Within r2SCAN+rVV10, the orthorhombic Ca2GeO4(010)/rhombohedral CaCN2(01-12) interface is found to have a work of separation of 0.97 J/m², a shortest interfacial contact distance of 2.23 angstrom and an interface dipole potential step ΔV of -0.79 eV.
Within r2SCAN+rVV10, Fm-3m LaS(100) on I-42d MgSiAs2(001) is found to have a shortest interfacial contact distance of 2.90 angstrom and an interface dipole potential step ΔV of -3.29 eV.
InAs0.125P0.75Sb0.125/Hg0.1875Zn0.6875Mg0.125Se on InP(110) was studied in HSE06 with spin–orbit coupling (remark: this method failed a lab check: barrier for electrons), where its CBO (Hg0.1875Zn0.6875Mg0.125Se relative to InAs0.125P0.75Sb0.125) equals -0.058 eV.
Au(111)/LaInO3(001) (orthorhombic perovskite structure) was studied in r2SCAN+rVV10, where its interfacial distance equals 2.29 angstrom.
tetragonal Cs2HgO2(101) with an orthorhombic InS(010) overlayer was studied in r2SCAN+rVV10 with HSE06 band edges, where its VBO (InS relative to Cs2HgO2) equals -0.77 eV and its CBO (InS relative to Cs2HgO2) equals -2.29 eV.
Within r2SCAN with hybrid band edges, amorphous Y0.9Ta0.1O1.6 on a 1L-MoSe2 substrate (remark: a learned potential made the glass; this method failed its lab check) is found to have a CBO (Y0.9Ta0.1O1.6 minus MoSe2) of 2.909 eV and a VBO (barrier for holes from MoSe2 into Y0.9Ta0.1O1.6) of 1.024 eV.
a ZrSSe/WSi2N4 van der Waals heterostructure was studied in r2SCAN+rVV10 with HSE06 band edges, where its CBO (ZrSSe relative to WSi2N4) equals -2.005 eV.
P63/mmc PtSb(10-10) on I4/mmm TiGa3(001) was studied in r2SCAN+rVV10, where its work of separation equals 1.88 J/m², its shortest interfacial contact distance equals 2.42 angstrom and its Φ(PtSb) − Φ(TiGa3) equals 0.25 eV.